First-principles data

Formula; Space group; Case; Method; Work function [eV]
Cr2Nb2C3; C2/m; (100) slab, top layer C, then Nb; DFT-r2SCAN; 5.4
TaAs; I41md; (001) slab, top layer As, then Ta; DFT-r2SCAN; 5.4
L21 SnCuNi2; -; (100) slab, top layer 2 Ni, then CuSn; DFT-r2SCAN; 4.6
Ba7Al13; P-3m1; (10-10) surface, ending in half a plane of Al over Ba2Al3, 2 Al and Ba3Al; DFT-r2SCAN; 3.3